DFT results

Compound & System & Theory & Remark & Result \\
\hline
Tl-doped Ge (Fd-3m, 6.8×10²⁰ cm⁻³, 1.56 at.% substitutional Tl) & neutral dopants in a periodic supercell, undoped r2SCAN lattice parameters, without SOC, CBM taken at L & r²SCAN & the same calculation in HSE06 missed its lab check & doping-induced increase in optical bandgap 0.510 eV; optical m* for p-type carriers 0.289 m₀; intraband plasma frequency 1.81 eV \\
GaAs (F-43m) with Sn on 1.56% of the Ga sites (3.4×10²⁰ cm⁻³) & periodic array of neutral dopants, at the undoped r2SCAN lattice, no spin-orbit coupling & LAK on r2SCAN geometries & the same calculation in HSE06 missed its lab check & absorption-edge blueshift of the pristine host in the rigid-band approximation (RBA) at equivalent electron doping 0.524 eV; electron effective mass from the plasma frequency (undoped host, rigid bands, same n) 0.191 m₀; bare plasma frequency ω_p of the pristine host under rigid-band n-type doping to the same carrier density 1.58 eV \\
niobium-doped In2O3 (Ia-3) with [Nb_In] = 1.9×10²¹ cm⁻³ (6.25% of that sublattice) & charge-neutral periodic doping, site bonded to 6 oxygen atoms, cell fixed to the undoped r2SCAN lattice, dopant site symmetry 2, no spin-orbit interaction & TASK on r2SCAN geometries & the same calculation in HSE06 missed its lab check; another form is close in energy, and other methods may prefer it & absorption-edge blueshift of the pristine host in the rigid-band approximation (RBA) at equivalent electron doping 1.623 eV; electron effective mass from the plasma frequency (undoped host, rigid bands, same n) 0.461 m₀; bare plasma frequency ω_p of the pristine host under rigid-band n-type doping to the same carrier density 2.39 eV \\
InP (F-43m) with Ge replacing 3.7% of the P atoms (7.3×10²⁰ cm⁻³) & neutral dopants in a periodic supercell, lattice constants fixed at the undoped r2SCAN+rVV10 values, without SOC & r²SCAN & the same calculation in HSE06 missed its lab check & band-filling shift of the absorption edge for as many holes in the rigid bands of the dopant-free host 0.359 eV; optical effective mass m*_opt (undoped host, rigid bands, same hole concentration) 0.517 m₀; unscreened plasma frequency ħω_p (rigid-band model of the undoped host, same hole density) 1.39 eV \\
ZnO (P63mc) at a doping level of 2.6×10²¹ cm⁻³ (6.25% substitution of Zn by Al) & periodic dopants in charge state q = 0, undoped lattice parameters from r2SCAN, w/o SOC & TASK on r2SCAN geometries & the same calculation in HSE06 missed its lab check & absorption-edge blueshift of the pristine host in the rigid-band approximation (RBA) at equivalent electron doping 1.948 eV; electron effective mass from the plasma frequency (undoped host, rigid bands, same n) 0.559 m₀; bare plasma frequency ω_p of the pristine host under rigid-band n-type doping to the same carrier density 2.55 eV \\
InP (F-43m) with Si replacing 3.12% of the P atoms (6.1×10²⁰ cm⁻³) & neutral dopants in a periodic supercell, lattice constants fixed at the undoped r2SCAN+rVV10 values, without SOC & TASK on r2SCAN geometries & the same calculation in HSE06 missed its lab check & doping-induced increase in optical bandgap 0.233 eV; optical m* for p-type carriers 0.499 m₀; intraband plasma frequency 1.30 eV \\
As-doped Ge (Fd-3m, 2.0×10²⁰ cm⁻³, 0.463 at.% substitutional As) & neutral dopants in a periodic supercell, undoped r2SCAN lattice parameters, without SOC, CBM taken at L & LAK on r2SCAN geometries & the same calculation in HSE06 missed its lab check & absorption-edge blueshift of the pristine host in the rigid-band approximation (RBA) at equivalent electron doping 0.170 eV; electron effective mass from the plasma frequency (undoped host, rigid bands, same n) 0.152 m₀; bare plasma frequency ω_p of the pristine host under rigid-band n-type doping to the same carrier density 1.36 eV \\
InAs (F-43m) with Ge replacing 1.56% of the In atoms (2.8×10²⁰ cm⁻³) & neutral dopants in a periodic supercell, lattice constants fixed at the undoped r2SCAN+rVV10 values, without SOC & LAK on r2SCAN geometries & the same calculation in HSE06 missed its lab check & absorption-edge blueshift of the pristine host in the rigid-band approximation (RBA) at equivalent electron doping 1.153 eV; electron effective mass from the plasma frequency (undoped host, rigid bands, same n) 0.242 m₀; bare plasma frequency ω_p of the pristine host under rigid-band n-type doping to the same carrier density 1.26 eV \\
B-doped Ge (Fd-3m, 6.8×10²⁰ cm⁻³, 1.56 at.% substitutional B) & neutral dopants in a periodic supercell, undoped r2SCAN lattice parameters, without SOC, CBM taken at L & r²SCAN & the same calculation in HSE06 missed its lab check & band-filling shift of the absorption edge for as many holes in the rigid bands of the dopant-free host 0.637 eV; optical effective mass m*_opt (undoped host, rigid bands, same hole concentration) 0.287 m₀; unscreened plasma frequency ħω_p (rigid-band model of the undoped host, same hole density) 1.81 eV \\
substitutional Ge_(1−x)In_x (Fd-3m, x = 3.12%, [In] = 1.4×10²¹ cm⁻³) & neutral dopants in a periodic supercell, undoped r2SCAN lattice parameters, without SOC, CBM taken at L & TASK on r2SCAN geometries & the same calculation in HSE06 missed its lab check & shift of the absorption edge to higher energy in the dopant-free host with the same number of holes in jellium 0.988 eV; hole effective mass from the plasma frequency (undoped host in jellium, same p) 0.299 m₀; ħω_p (unscreened, undoped host with jellium background, equal hole density) 2.51 eV \\
GaAs (F-43m) with S replacing 3.7% of the As atoms (8.1×10²⁰ cm⁻³) & periodic dopants in charge state q = 0, undoped lattice parameters from r2SCAN, w/o SOC & HSE06 on r2SCAN geometries & this method missed its lab check; the sampled k-points may miss some valleys & absorption-edge blueshift for the pristine host with as many added electrons and a uniform compensating background 0.783 eV; Drude effective mass of the pure host with as many conduction electrons on a homogeneous positive background 0.202 m₀; unscreened Drude plasma energy with the dopants replaced by jellium at the same free-electron density 2.36 eV \\
ZnO:Sb (P6_3mc, N_Sb = 5.9×10²⁰ cm⁻³, substitutional on 1.39% of the Zn sublattice) & periodic dopant array, charge state q = 0, cell fixed to the undoped r2SCAN lattice, local symmetry 3m, no SOC & TASK on r2SCAN geometries & the same calculation in HSE06 missed its lab check; another form is close in energy, and other methods may prefer it & absorption-edge blueshift of the pristine host in the rigid-band approximation (RBA) at equivalent electron doping 0.882 eV; electron effective mass from the plasma frequency (undoped host, rigid bands, same n) 0.398 m₀; bare plasma frequency ω_p of the pristine host under rigid-band n-type doping to the same carrier density 1.43 eV \\
InP (F-43m) with 6.25% of the P atoms replaced by Te (1.2×10²¹ cm⁻³) & neutral dopants in a periodic supercell, lattice constants fixed at the undoped r2SCAN+rVV10 values, without SOC & r²SCAN & the same calculation in HSE06 missed its lab check; the sampled k-points may miss some valleys & absorption-edge blueshift for the pristine host with as many added electrons and a uniform compensating background 1.107 eV; Drude effective mass of the pure host with as many conduction electrons on a homogeneous positive background 0.300 m₀; unscreened Drude plasma energy with the dopants replaced by jellium at the same free-electron density 2.37 eV \\
GaAs (F-43m) with Be on 3.7% of the Ga sites (8.1×10²⁰ cm⁻³) & periodic array of neutral dopants, at the undoped r2SCAN lattice, no spin-orbit coupling & TASK on r2SCAN geometries & the same calculation in HSE06 missed its lab check & doping-induced increase in optical bandgap 0.481 eV; optical m* for p-type carriers 0.411 m₀; intraband plasma frequency 1.65 eV \\
InP (F-43m) with Si on 6.25% of the In sites (1.2×10²¹ cm⁻³) & periodic array of neutral dopants, at the undoped r2SCAN+rVV10 lattice, no spin-orbit coupling & r²SCAN & the same calculation in HSE06 missed its lab check; the sampled k-points may miss some valleys & absorption-edge blueshift for the pristine host with as many added electrons and a uniform compensating background 1.107 eV; Drude effective mass of the pure host with as many conduction electrons on a homogeneous positive background 0.300 m₀; unscreened Drude plasma energy with the dopants replaced by jellium at the same free-electron density 2.37 eV \\
Ge-doped InGaZnO4 (R3m, 6.25% of In sites, 7.7×10²⁰ cm⁻³) & host crystal with unmixed Ga and Zn layers at its undoped r2SCAN lattice constants, regularly spaced neutral dopants, without spin-orbit effects & LAK on r2SCAN geometries & the same calculation in HSE06 missed its lab check & absorption-edge blueshift of the pristine host in the rigid-band approximation (RBA) at equivalent electron doping 0.979 eV; electron effective mass from the plasma frequency (undoped host, rigid bands, same n) 0.394 m₀; bare plasma frequency ω_p of the pristine host under rigid-band n-type doping to the same carrier density 1.64 eV \\
InGaZnO4 (R3m) with Ta on 6.25% of the Ga sites (7.7×10²⁰ cm⁻³) & crystal with Ga and Zn in separate layers, periodic array of neutral dopants, at the undoped r2SCAN lattice, no spin-orbit coupling & LAK on r2SCAN geometries & the same calculation in HSE06 missed its lab check & absorption-edge blueshift of the pristine host in the rigid-band approximation (RBA) at equivalent electron doping 1.409 eV; electron effective mass from the plasma frequency (undoped host, rigid bands, same n) 0.497 m₀; bare plasma frequency ω_p of the pristine host under rigid-band n-type doping to the same carrier density 2.06 eV \\
GaN (P63mc) at a doping level of 2.7×10²¹ cm⁻³ (6.25% substitution of N by O) & periodic dopants in charge state q = 0, undoped lattice parameters from r2SCAN, w/o SOC & r²SCAN & the same calculation in HSE06 missed its lab check & absorption-edge blueshift of the pristine host in the rigid-band approximation (RBA) at equivalent electron doping 2.209 eV; electron effective mass from the plasma frequency (undoped host, rigid bands, same n) 0.638 m₀; bare plasma frequency ω_p of the pristine host under rigid-band n-type doping to the same carrier density 2.44 eV \\
ZnO:Sb (P6_3mc, N_Sb = 8.8×10²⁰ cm⁻³, substitutional on 2.08% of the Zn sublattice) & periodic dopant array, charge state q = 0, cell fixed to the undoped r2SCAN lattice, local symmetry 3m, no SOC & r²SCAN & the same calculation in HSE06 missed its lab check; another form is close in energy, and other methods may prefer it & absorption-edge blueshift of the pristine host in the rigid-band approximation (RBA) at equivalent electron doping 1.176 eV; electron effective mass from the plasma frequency (undoped host, rigid bands, same n) 0.437 m₀; bare plasma frequency ω_p of the pristine host under rigid-band n-type doping to the same carrier density 1.67 eV \\
GaAs (F-43m) with 6.25% of the As atoms replaced by Ge (1.4×10²¹ cm⁻³) & periodic dopants in charge state q = 0, undoped lattice parameters from r2SCAN, w/o SOC & LAK on r2SCAN geometries & the same calculation in HSE06 missed its lab check & band-filling shift of the absorption edge for as many holes in the rigid bands of the dopant-free host 0.627 eV; optical effective mass m*_opt (undoped host, rigid bands, same hole concentration) 0.453 m₀; unscreened plasma frequency ħω_p (rigid-band model of the undoped host, same hole density) 2.05 eV \\
β-phase Ga2O3 (C2/m) at a doping level of 1.6×10²¹ cm⁻³ (Cl substituting for 2.78% of the O atoms) & ordered array of neutral impurities, 3 nearest-neighbor Ga of which 1 tetrahedral, pure host's r2SCAN lattice, local symmetry C_s, spin-orbit coupling neglected & LAK on r2SCAN geometries & the same calculation in HSE06 missed its lab check & absorption-edge blueshift of the pristine host in the rigid-band approximation (RBA) at equivalent electron doping 1.350 eV; electron effective mass from the plasma frequency (undoped host, rigid bands, same n) 0.483 m₀; bare plasma frequency ω_p of the pristine host under rigid-band n-type doping to the same carrier density 2.13 eV \\
SnO2 (P42/mnm) doped on the O site at an atomic ratio Cl/(Cl + O) = 1.56% (8.6×10²⁰ cm⁻³) & ordered neutral dopants, lattice constants fixed at pristine r2SCAN values, dopant site symmetry mm2, SOC neglected & HSE06 on r2SCAN geometries & this method missed its lab check; another form is close in energy, and other methods may prefer it & absorption-edge blueshift of the pristine host in the rigid-band approximation (RBA) at equivalent electron doping 1.295 eV; electron effective mass from the plasma frequency (undoped host, rigid bands, same n) 0.361 m₀; bare plasma frequency ω_p of the pristine host under rigid-band n-type doping to the same carrier density 1.81 eV \\
GaN (P63mc) with Be on 6.25% of the Ga sites (2.7×10²¹ cm⁻³) & periodic array of neutral dopants, at the undoped r2SCAN lattice, no spin-orbit coupling & r²SCAN & the same calculation in HSE06 missed its lab check; the Fermi level is uncertain & doping-induced increase in optical bandgap 0.489 eV \\
InAs (F-43m) with Ge replacing 3.12% of the In atoms (5.6×10²⁰ cm⁻³) & neutral dopants in a periodic supercell, lattice constants fixed at the undoped r2SCAN+rVV10 values, without SOC & r²SCAN & the same calculation in HSE06 missed its lab check & absorption-edge blueshift of the pristine host in the rigid-band approximation (RBA) at equivalent electron doping 1.426 eV; electron effective mass from the plasma frequency (undoped host, rigid bands, same n) 0.237 m₀; bare plasma frequency ω_p of the pristine host under rigid-band n-type doping to the same carrier density 1.80 eV \\
GaN:Mg (P6_3mc, N_Mg = 9.2×10²⁰ cm⁻³, substitutional on 2.08% of the Ga sublattice) & periodic dopants in charge state q = 0, undoped lattice parameters from r2SCAN, w/o SOC & LAK on r2SCAN geometries & the same calculation in HSE06 missed its lab check & doping-induced increase in optical bandgap 0.243 eV; optical m* for p-type carriers 1.58 m₀; intraband plasma frequency 0.895 eV \\
GaN (P63mc) with O on 2.78% of the N sites (1.2×10²¹ cm⁻³) & periodic array of neutral dopants, at the undoped r2SCAN lattice, no spin-orbit coupling & HSE06 on r2SCAN geometries & this method missed its lab check & absorption-edge blueshift of the pristine host in the rigid-band approximation (RBA) at equivalent electron doping 1.528 eV; electron effective mass from the plasma frequency (undoped host, rigid bands, same n) 0.446 m₀; bare plasma frequency ω_p of the pristine host under rigid-band n-type doping to the same carrier density 1.94 eV \\
InP (F-43m) with 6.25% of the P atoms replaced by C (1.2×10²¹ cm⁻³) & neutral dopants in a periodic supercell, lattice constants fixed at the undoped r2SCAN+rVV10 values, without SOC & LAK on r2SCAN geometries & the same calculation in HSE06 missed its lab check & doping-induced increase in optical bandgap 0.216 eV; optical m* for p-type carriers 0.594 m₀; intraband plasma frequency 1.69 eV \\
substitutional Ge_(1−x)Te_x (Fd-3m, x = 3.12%, [Te] = 1.4×10²¹ cm⁻³) & neutral dopants in a periodic supercell, undoped r2SCAN lattice parameters, without SOC, CBM taken at L & LAK on r2SCAN geometries & the same calculation in HSE06 missed its lab check & absorption-edge blueshift of the pristine host in the rigid-band approximation (RBA) at equivalent electron doping 0.635 eV; electron effective mass from the plasma frequency (undoped host, rigid bands, same n) 0.259 m₀; bare plasma frequency ω_p of the pristine host under rigid-band n-type doping to the same carrier density 3.81 eV \\
GaAs (F-43m) with Si on 3.12% of the Ga sites (6.9×10²⁰ cm⁻³) & periodic array of neutral dopants, at the undoped r2SCAN lattice, no spin-orbit coupling & r²SCAN & the same calculation in HSE06 missed its lab check; the sampled k-points may miss some valleys & absorption-edge blueshift for the pristine host with as many added electrons and a uniform compensating background 0.791 eV; Drude effective mass of the pure host with as many conduction electrons on a homogeneous positive background 0.198 m₀; unscreened Drude plasma energy with the dopants replaced by jellium at the same free-electron density 2.19 eV \\
InGaZnO4 (R3m) with Sn on 25% of the In sites (3.1×10²¹ cm⁻³) & crystal with Ga and Zn in separate layers, periodic array of neutral dopants, at the undoped r2SCAN lattice, no spin-orbit coupling & TASK on r2SCAN geometries & the same calculation in HSE06 missed its lab check & absorption-edge blueshift of the pristine host in the rigid-band approximation (RBA) at equivalent electron doping 1.906 eV; electron effective mass from the plasma frequency (undoped host, rigid bands, same n) 0.655 m₀; bare plasma frequency ω_p of the pristine host under rigid-band n-type doping to the same carrier density 2.54 eV \\
InP (F-43m) with Cd on 1.56% of the In sites (3.1×10²⁰ cm⁻³) & periodic array of neutral dopants, at the undoped r2SCAN+rVV10 lattice, no spin-orbit coupling & TASK on r2SCAN geometries & the same calculation in HSE06 missed its lab check & doping-induced increase in optical bandgap 0.180 eV; optical m* for p-type carriers 0.508 m₀; intraband plasma frequency 0.913 eV \\
Ge-doped InGaZnO4 (R3m, 6.25% of Zn sites, 7.7×10²⁰ cm⁻³) & host crystal with unmixed Ga and Zn layers at its undoped r2SCAN lattice constants, regularly spaced neutral dopants, without spin-orbit effects & LAK on r2SCAN geometries & the same calculation in HSE06 missed its lab check & absorption-edge blueshift of the pristine host in the rigid-band approximation (RBA) at equivalent electron doping 1.409 eV; electron effective mass from the plasma frequency (undoped host, rigid bands, same n) 0.497 m₀; bare plasma frequency ω_p of the pristine host under rigid-band n-type doping to the same carrier density 2.06 eV \\